DFT (PBEsol) gives Ti₄ScN₄ (space group C2/m) a net spin moment of 0.00 μ_B/atom.
r2SCAN meta-GGA predicts that Zr3AsN3 (space group P63/mcm) has a ρ_calc of 5.69 g/cm3, an energy above the convex hull of competing phases of 99 meV/atom, a cohesive energy Ec of 6.48 eV atom⁻¹ and a DOS at the Fermi level of 0.20 per eV per atom.
r2SCAN meta-GGA predicts that Al₇Ni₄Se₂ (space group P3̄m1) has a ΔHf of -0.61 eV atom⁻¹.
HSE06 hybrid DFT gives SiO2 (space group C2/m) a calculated band gap of 7.28 eV. Experimentally, SiO2 (amorphous, fused silica) has a band gap of 9.0 eV (298 K).
DFT (PBEsol) predicts that the (3 1 2̄) surface of Al₄GaTi₂Ge (space group C2/m) has a work function Φ of 4.25 eV.
r2SCAN meta-GGA gives Dy15AsO24 (space group P1) (remark: 4f moments left out) a net spin moment of 0.00 μ_B/atom.
r2SCAN+U gives the oxygen self-interstitial (Oᵢ) in Fe₅LaCa₂Ba₂O₁₃ (space group Ima2) an Eb of one added O atom of 0.39 eV, a volume change on inserting one O atom of -4.0 Å³, a change in total magnetic moment of the cell on adding one O atom of 0.78 Bohr magnetons and a magnitude of ΔV on incorporation of one O atom of 4.0 Å³.
HSE06 hybrid DFT gives Cs₃KSO₄Te (space group Pmc2₁) a calculated band gap of 3.22 eV.
r2SCAN meta-GGA predicts that Sr3Al10Si2 (space group I4/mmm) has a volume of 21.6 Å³ per atom.
r2SCAN meta-GGA gives the (1 1 0) surface of niobium dioxide (space group I4₁/a) a surface energy σ of 1.05 J/m^2.
r2SCAN meta-GGA predicts that the (1 2 1) surface of NbMgO₃ (space group P1̄) has a surface energy σ of 1.26 J/m^2.
r2SCAN+U (on a learned potential's structures, which DFT didn't relax again where its forces were small, with any size correction from that potential's own relaxations) gives β-manganese dioxide (space group P4₂/mnm) (ion: H, by: interstitial, directions: 1) an interstitial H migration barrier along the lowest-energy path of 0.68 eV.